Compound  Space group  System  Method  Result
Cd2PbHgSTe3  Pm  -  DFT (PBEsol)  Debye temperature derived from elastic moduli 97.26 K
In4AlPSb4  R3m  -  hybrid DFT (HSE06)  ΔHf -0.20 eV per atom
Co3Ge  Pm-3m  -  hybrid DFT (HSE06)  mean atomic volume 12.3 A^3/atom
stannite-type Cu2MnSnSe4  -  +2% biaxial strain in (001), no Poisson relaxation  DFT (PBEsol)  density of states N(E) averaged over approximately EF ± 0.2 eV 0.212 states/eV per atom; spin polarization around the Fermi energy 8.57 %; largest atomic spin magnetic moment 4.103 Bohr magnetons; E_strain 7.447 meV per atom; average in-plane stress (σxx + σyy)/2 (tensile > 0) 2.497 GPa